DFT results

A Mg_{Ag} center in Y2CoAgSb2 (R3m) (substituted fraction x = 1/4) was studied in PET-OMAD-S (machine-learned potential), where its substitution energy E_sub equals 1.12 eV.
Si substituting for As (6-fold site) in a sheet of As2Te3 (1 in 12) was studied in PBE+rVV10L (remark: doubtful: it includes the strain energy of another functional's geometry), where its substitution energy E_sub equals 0.23 eV.
Within DFT-PBEsol, B substituting for N in TaNb2N3 (R32) (under -1% of biaxial strain in the (0001) plane, 1 in 12) (remark: doubtful) is found to have a substitution energy E_sub of 3.34 eV.
A Ge_{Al} center in BAlN2 (P-4m2) (biaxially strained by -1% in the ordered crystal's own (001) plane, 1 out of 8) was studied in WC (remark: doubtful: it includes the strain energy of another functional's geometry), where its substitution energy E_sub equals 4.36 eV.
A W_{Nb} center in Cr3Si-type triniobium aluminide (substituted fraction x = 1/24) was studied in DFT-PBEsol, where its substitution energy E_sub equals 0.24 eV.
Within DFT-r2SCAN, Nb substituting for Ti (5-fold site) in Pb3ZrTi2O9 (Pm) (1 in 4) (remark: doubtful: it includes the strain energy of another functional's geometry) is found to have a substitution energy E_sub of 2.24 eV.
Hg substituting for Ga in GaAlO3 (R3c) (1 in 8) was studied in PET-OMat-S (machine-learned potential), where its substitution energy E_sub equals 5.72 eV.
Within DFT (LDA), Ba substituting for K in KCl (Pm-3m) (1 in 16) is found to have a substitution energy E_sub of 1.13 eV.
Within DFT (LDA), a Br_{Se} center (next to 3 Ti) in ordered Hf0.5Ti0.5Se2 (P-3m1) (substituted fraction x = 1/16) (remark: doubtful: it includes the strain energy of another functional's geometry) is found to have a substitution energy E_sub of -0.85 eV.
A Ti_{Hf} center in HfZr2CN2 (I4mm) (substituted fraction x = 1/5) was studied in PET-OMat-S (machine-learned potential), where its substitution energy E_sub equals 0.50 eV.
Within DFT-PBEsol, a Nb_{Mo} center in ordered W0.5Mo0.5O3 (P4cc) (substituted fraction x = 1/4) is found to have a substitution energy E_sub of -0.56 eV.
Sb substituting for Ta in TiTaNb2N4 (P3m1) (1 in 4) was studied in DFT-PBEsol, where its substitution energy E_sub equals 6.26 eV.
Within DFT-PBE, Bi substituting for Se in Cd3S2Se (C2) (1 in 4) is found to have a substitution energy E_sub of 2.22 eV.
A Zn_{Al} center (next to 8 Al, 3 Mo and 1 Ti) in TiMoAl6 (C2/m) (substituted fraction x = 1/18) was studied in DFT-r2SCAN, where its substitution energy E_sub equals 0.26 eV.
An Al_{Ge} center (site 2 of 2) in ordered Ge0.75Si0.25O2 (C2) (substituted fraction x = 1/6) was studied in PET-OMat-S+D3(BJ) (machine-learned potential), where its substitution energy E_sub equals -1.05 eV.
A Ta_{Zr} center (6-fold site) in Ba2Zr7O16 (R-3) (substituted fraction x = 1/7) was studied in TPSS (remark: doubtful: it includes the strain energy of another functional's geometry), where its substitution energy E_sub equals 2.70 eV.